Computed values

Within r²SCAN, CaLa2MgIr intermetallic (P4/mmm) is found to have an average net Bader charge per Ca atom of 0.56 e, an average net Bader charge per La atom of 0.81 e, an average net Bader charge per Mg atom of 1.06 e and an average net Bader charge per Ir atom of -3.23 e.

the strontium tantalum sulfide SrTaS3 (Pnma) was studied in r²SCAN, where its average net Bader charge per Sr atom equals 1.54 e, its average net Bader charge per Ta atom equals 2.03 e and its average net Bader charge per S atom equals -1.19 e.

Within r²SCAN, the cesium bismuth chromium oxide CsBiCr2O8 (C2/m) is found to have an average net Bader charge per Cs atom of 0.93 e, an average net Bader charge per Bi atom of 2.17 e, an average net Bader charge per Cr atom of 2.19 e and an average net Bader charge per O atom of -0.93 e.

the lead zinc cobalt oxide Pb2ZnCoO6 (R3) was studied in r²SCAN+U, where its average net Bader charge per Pb atom equals 2.10 e, its average net Bader charge per Zn atom equals 1.36 e, its average net Bader charge per Co atom equals 1.41 e and its average net Bader charge per O atom equals -1.16 e.

Within r²SCAN+U, CsRbNpF6 (P-31c) is found to have an average net Bader charge per Cs atom of 0.94 e, an average net Bader charge per Rb atom of 0.92 e, an average net Bader charge per Np atom of 2.77 e and an average net Bader charge per F atom of -0.77 e.

Within r²SCAN, the zirconium vanadium silicide Zr2V3Si4 (P2_1/c) is found to have an average net Bader charge per Zr atom of 1.42 e, an average net Bader charge per V atom of 0.82 e and an average net Bader charge per Si atom of -1.32 e.

ordered Rb1.5Na0.5ThTe3 (C2/m) was studied in r²SCAN+rVV10, where its average net Bader charge per Rb atom equals 0.78 e, its average net Bader charge per Na atom equals 0.86 e, its average net Bader charge per Th atom equals 2.06 e and its average net Bader charge per Te atom equals -1.22 e.

the yttrium silver silicide YAg6Si2 (P4/mmm) was studied in r²SCAN, where its average net Bader charge per Y atom equals 1.74 e, its average net Bader charge per Ag atom equals -0.15 e and its average net Bader charge per Si atom equals -0.42 e.

Within r²SCAN, Ir5BeGa4 intermetallic (P4/mmm) is found to have an average net Bader charge per Ir atom of -1.04 e, an average net Bader charge per Be atom of 1.62 e and an average net Bader charge per Ga atom of 0.90 e.

C6H12N2O8S3Zn (P2_1) was studied in r²SCAN+rVV10, where its average net Bader charge per N atom equals -0.78 e, its average net Bader charge per H atom equals 0.46 e, its average net Bader charge per Zn atom equals 1.44 e, its average net Bader charge per C atom equals 0.63 e, its average net Bader charge per O atom equals -1.26 e and its average net Bader charge per S atom equals 0.28 e.

La10Ga3Bi3 (P-62m) was studied in r²SCAN, where its average net Bader charge per La atom equals 1.08 e, its average net Bader charge per Ga atom equals -1.75 e and its average net Bader charge per Bi atom equals -1.68 e.

the francium lead arsenide FrPbAs (R3m) was studied in r²SCAN+rVV10, where its average net Bader charge per Fr atom equals 0.68 e, its average net Bader charge per Pb atom equals 0.23 e and its average net Bader charge per As atom equals -0.91 e.

the cesium potassium aluminum fluoride CsK2Al3F12 (R-3m) was studied in r²SCAN, where its average net Bader charge per Cs atom equals 0.92 e, its average net Bader charge per K atom equals 0.93 e, its average net Bader charge per Al atom equals 2.64 e and its average net Bader charge per F atom equals -0.89 e.

tetragonal Rb2TeBr6 (I4/m) was studied in r²SCAN+rVV10, where its average net Bader charge per Rb atom equals 0.87 e, its average net Bader charge per Te atom equals 1.42 e and its average net Bader charge per Br atom equals -0.53 e.

Ta3Mn (Immm) was studied in r²SCAN, where its average net Bader charge per Ta atom equals 0.23 e and its average net Bader charge per Mn atom equals -0.70 e.

Within r²SCAN, the strontium platinum uranium oxide SrPtUO6 (P-31c) is found to have an average net Bader charge per Sr atom of 1.70 e, an average net Bader charge per Pt atom of 1.60 e, an average net Bader charge per U atom of 2.95 e and an average net Bader charge per O atom of -1.04 e.